Calculated properties

r2SCAN on HSE06 geometries predicts that a vacancy of Ga in InGaZnO4 (P2/m) (Ga and Zn ordered in rows, charge 0, spin 1/2, about C1 symmetry, nucleus: Zn with 5 O at 1.95 to 2.24 Å, 2.94 Å from the atom with the most spin) (remark: the state is in doubt; the isotropic part lacks core polarization) has an a_iso(⁶⁷Zn) of -8.11 MHz and an axial component (A∥ − A_iso)/2 of the ⁶⁷Zn hyperfine tensor of -0.61 MHz. HSE06 on r2SCAN geometries gives an In atom (neighbours O at 2.07, 2.09 and 2.12 Å; nearest metal In at 3.22 Å; 1.4 Å from the defect) with the most spin in its sphere at an O vacancy (charge +1; the missing O was bonded to 1 In and 2 Zn; nearest metals In at 1.4 Å, Zn at 2.5 Å, Zn at 2.8 Å, In at 3.0 Å and Zn at 3.2 Å) in amorphous In-Ga-Zn oxide (In:Ga:Zn = 2:1:3) (remark: a learned potential made the glass; this form is never the stable one in HSE06) an integrated s spin density within the atom's PAW sphere of 0.149 electrons, an on-site p spin magnetisation within the PAW radius of 0.086 electrons and a net spin of d character in the atom's projector augmented-wave sphere of 0.007 electrons. DFT (r2SCAN) predicts that a C_O center in monoclinic HfO₂ (P2₁/c) (charge +3, at a 3-fold site of O, C1 symmetry, atom: the defect's C, with 2 O and 3 Hf as neighbours) has an Einstein wavenumber ν̃_E in the stiffest direction with the remaining atoms held fixed of 843 cm-1, a single-atom vibrational frequency along the axis of intermediate stiffness with all other atoms frozen of 776 cm-1 and a lowest principal Einstein frequency of the atom with the rest of the lattice held fixed of 485 cm-1. r2SCAN with a full core hole gives an O atom (neighbours In at 2.23 Å (which has 6 O), In at 2.24 Å (6 O), In at 2.25 Å (6 O)) in amorphous In₂O₃ (undefected host, quenched structure no. 4, broadening width 1 eV, energies corrected to reproduce the experimental peak in ZnO) (remark: such values missed their lab check; a learned potential made the glass) an E_onset (O K-edge, σ = 0.25 Mb) of 530.92 eV, a centroid energy of the O K-edge absorption spectrum between 528 and 548 eV of 537.60 eV, a location of the 1st of 4 maxima in the O K-edge absorption cross-section of 532.4 eV, a position of the 2nd of 4 oxygen K-edge absorption peaks of 536.1 eV, an energy of the 3rd of 4 absorption maxima at the oxygen K edge of 538.1 eV and an O K-edge XAS peak position (4th of 4 peaks) of 544.4 eV. ωB97M-V//r2SCAN+rVV10 predicts that the reaction N-H* + Hf(NEtMe)4 → N-Hf(NEtMe)3* + HNEtMe (first ligand exchange) on β-Si₃N₄(0001) substrate with reactive-site densities of 6.0 NH₂/nm² and 6.0 NH/nm² (periodic surface cell, 1.50 nm²) (remark: r2SCAN+rVV10 missed its lab check on barriers) has a ΔE‡ (from the adsorbed state) of 0.92 eV, an apparent activation energy (TS relative to the separated reactants) of -0.12 eV and a backward barrier from the adsorbed products of 0.54 eV. CCSD(T)//PBE0-D3(BJ) predicts that the gas-phase reaction Al(N(CH3)2)2(Me-amd) → Al(N(CH3)2)2 + Me-amd (Me-amd: N,N'-dimethylacetamidinate) (remark: not checked against measurements; the program warned about an electronic state) has an enthalpy of reaction at 298 K of 505.7 kJ/mol. ωB97X-D3(BJ) predicts that gaseous LuMe3 (name: trimethyllutetium) has a r(Lu-C) (center to ligand) of 2.300 angstrom, a smallest angle between two Lu–C bonds at the same Lu atom of 114 ° and a largest carbon–lutetium–carbon bond angle of 115 °. DFT (r2SCAN) predicts that a Zn atom (neighbours O at 1.96, 2.09, 2.22 and 2.29 Å; H at 1.68 Å; nearest metal Zn at 2.70 Å; 1.68 Å from the defect) at interstitial H (charge -1; as H on metal; nearest metals Zn at 1.7 Å, Zn at 1.8 Å, Zn at 1.9 Å, In at 3.3 Å and In at 3.3 Å) in amorphous In-Ga-Zn-O (In:Ga:Zn = 5:1:3) (remark: such values missed their lab check; a learned potential made the glass; usually not the lowest form at this charge) has a ⁶⁷Zn quadrupolar coupling constant C_Q of 32.3 MHz and an EFG tensor asymmetry of 0.64. PBE0-D3(BJ)/SMD//B3LYP-D4 with no outer waters and a literature proton hydration energy predicts that the acid dissociation [Ga(CH₃N₅)(OH)(H₂O)₄]²⁺ ⇌ [Ga(CH₃N₅)(OH)₂(H₂O)₃]⁺ + H⁺ in water (ligand, in any protonation state: 5-aminotetrazolate) (remark: the same calculation in ωB97M-V/SMD missed its lab check; the method's mean absolute error on like measurements is 4.1 log units) has an acid ionization constant (pK_a) at 25 °C of 3.8. rev-vdW-DF2 predicts that the Langmuir–Hinshelwood step acac(a) + NH₃(a) → Hacac(a) + NH₂(a) over Cu(111) (Hacac: acetylacetone (enol), acac: acetylacetonate) (remark: not checked against measurements) has a ΔE_r (each adsorbed species calculated separately) of 0.45 eV. HSE06-D3(BJ)//r2SCAN+rVV10 predicts that the etch step (*Si)2(*SiCl)SiCl + HCl(g) → (*Si)2SiCl2 + *SiHCl (HCl breaking the Si-Si dimer bond) on Si(100)-(2×1) surface with every surface dimer terminated by one Cl per atom (1.18 nm^2 surface supercell) (remark: r2SCAN+rVV10 missed its lab check on barriers; a lower path may exist) has a barrier height measured from the adsorbed state of 1.83 eV, an energy of the transition state relative to the isolated reactants of 1.66 eV, a reverse activation energy of 1.76 eV and an overall energy barrier (largest energy rise from any state to any later state) of 1.83 eV. r2SCAN+rVV10 predicts that (Li, Sc)-codoped w-ZnO with Li on 25% and Sc on 25% of cation sites (zero stress, one Zn₂₄Li₁₂Sc₁₂O₄₈ special quasirandom structure (SQS)) has a Zn effective coordination number of 3.9, a mean interatomic distance from Zn to its bonded neighbors of 1.979 angstrom, a Li effective coordination number of 3.6, a mean interatomic distance from Li to its bonded neighbors of 1.966 angstrom, a Sc effective coordination number of 4.4 and a mean interatomic distance from Sc to its bonded neighbors of 2.025 angstrom.